Computed values

Task: estimate the PBEsol+DMFT result for Mn substituting for Ti (site 1 of 2) in Ti3Pt2PdZn2Al [Amm2] (16.7% Mn).
Answer: largest persistent d-electron local moment in the paramagnet 3.492 μB and largest instantaneous d-shell moment m_inst 3.648 μB

Task: estimate the PBEsol+DMFT result for Mo substituting for Sc (12-fold site) in Sc4CSe3 [Cmmm] (1 in 16).
Answer: largest persistent d-electron local moment in the paramagnet 0.192 μB and largest instantaneous d-shell moment m_inst 1.692 μB

Task: estimate the PBEsol+DMFT result for the (100) surface plane of CrP [I41md] (7.5 Å thick layer).
Answer: largest persistent d-electron local moment in the paramagnet 3.627 μB and largest instantaneous d-shell moment m_inst 3.835 μB

Task: estimate the PBEsol+DMFT result for AuHgNi10 [C2/m].
Answer: largest persistent d-electron local moment in the paramagnet 0.332 μB, largest instantaneous d-shell moment m_inst 1.026 μB and mass enhancement m*/m 2.363

Q: What does PBEsol+DMFT give for a neutral Sr-on-Na antisite in NaSr2RuO6 [P21/c] (40-atom cell)?
A: The largest persistent d-electron local moment in the paramagnet is 0.964 μB and the largest instantaneous d-shell moment m_inst is 1.869 μB.

Q: What does PBEsol+DMFT give for Pd9Ni2Te [P4/mmm]?
A: The largest persistent d-electron local moment in the paramagnet is 0.756 μB and the largest instantaneous d-shell moment m_inst is 1.044 μB.

Q: What does PBEsol+DMFT give for β′-AlNi2Ti?
A: The largest persistent d-electron local moment in the paramagnet is 0.105 μB, the largest instantaneous d-shell moment m_inst is 1.605 μB and the mass enhancement m*/m is 1.296.

Q: What does PBEsol+DMFT give for the (100) surface plane of Ni7Pt3 [C2/m] (12.8 Å thick layer)?
A: The largest persistent d-electron local moment in the paramagnet is 0.722 μB, the largest instantaneous d-shell moment m_inst is 1.065 μB and the mass enhancement m*/m is 2.197.

Task: estimate the PBEsol+DMFT result for the (111) surface plane of MnCs2Br6 [Fm-3m] (12.2 Å thick layer).
Answer: largest persistent d-electron local moment in the paramagnet 3.442 μB and largest instantaneous d-shell moment m_inst 3.643 μB

Q: What does PBEsol+DMFT give for iron on the titanium site in AlCu2Ti [Fm-3m] (1 of 8 replaced)?
A: The largest persistent d-electron local moment in the paramagnet is 2.533 μB and the largest instantaneous d-shell moment m_inst is 2.705 μB.

Task: estimate the PBEsol+DMFT result for the (010) surface plane of VS [Pnma] (6.3 Å thick layer).
Answer: largest persistent d-electron local moment in the paramagnet 0.636 μB, largest instantaneous d-shell moment m_inst 1.986 μB and mass enhancement m*/m 1.653

Q: What does PBEsol+DMFT give for VSiTe [P4/nmm]?
A: The largest persistent d-electron local moment in the paramagnet is 0.352 μB and the largest instantaneous d-shell moment m_inst is 1.912 μB.

Q: What does PBEsol+DMFT give for neutral manganese on the ruthenium site in IrRuMnGe [F-43m] (32-atom host supercell)?
A: The largest persistent d-electron local moment in the paramagnet is 3.598 μB and the largest instantaneous d-shell moment m_inst is 3.752 μB.

Task: estimate the PBEsol+DMFT result for TcCl3 [R-3m].
Answer: largest persistent d-electron local moment in the paramagnet 0.012 μB and largest instantaneous d-shell moment m_inst 1.744 μB

Q: What does PBEsol+DMFT give for the (100) surface plane of Ir4Ru5 [I4/mmm] (8.0 Å thick layer)?
A: The largest persistent d-electron local moment in the paramagnet is 0.327 μB, the largest instantaneous d-shell moment m_inst is 1.651 μB and the mass enhancement m*/m is 1.187.

Q: What does PBEsol+DMFT give for IrFeHf2 [Fm-3m]?
A: The largest persistent d-electron local moment in the paramagnet is 1.026 μB and the largest instantaneous d-shell moment m_inst is 1.890 μB.

Task: estimate the PBEsol+DMFT result for AlGa2Mn3 [Cmmm].
Answer: largest persistent d-electron local moment in the paramagnet 2.735 μB and largest instantaneous d-shell moment m_inst 3.092 μB

Task: estimate the PBEsol+DMFT result for neutral cobalt on the iron site (site 1 of 2) in Co4Fe3 [I4/mmm] (35-atom host supercell).
Answer: largest persistent d-electron local moment in the paramagnet 2.377 μB and largest instantaneous d-shell moment m_inst 2.659 μB

Task: estimate the PBEsol+DMFT result for CrTa3 [Fm-3m].
Answer: largest persistent d-electron local moment in the paramagnet 0.504 μB, largest instantaneous d-shell moment m_inst 2.093 μB and mass enhancement m*/m 1.179

Q: What does PBEsol+DMFT give for NiMnCa3O6 [R-3c] (remark: not the ground state)?
A: The largest persistent d-electron local moment in the paramagnet is 2.927 μB and the largest instantaneous d-shell moment m_inst is 3.123 μB.

Q: What does PBEsol+DMFT give for MnKCl3 [I4/mcm]?
A: The largest persistent d-electron local moment in the paramagnet is 4.862 μB and the largest instantaneous d-shell moment m_inst is 4.876 μB.

Q: What does PBEsol+DMFT give for Co3AsO8 [R-3m]?
A: The largest persistent d-electron local moment in the paramagnet is 0.650 μB and the largest instantaneous d-shell moment m_inst is 1.427 μB.

Q: What does PBEsol+DMFT give for the (0001) surface plane of Ni2CoFe2 [R-3m] (10.1 Å thick layer)?
A: The largest persistent d-electron local moment in the paramagnet is 2.015 μB and the largest instantaneous d-shell moment m_inst is 2.475 μB.

Q: What does PBEsol+DMFT give for silver on the palladium site (site 2 of 2) in NiPd4Co3 [P-6m2] (with 6.25% silver)?
A: The largest persistent d-electron local moment in the paramagnet is 1.792 μB and the largest instantaneous d-shell moment m_inst is 1.970 μB.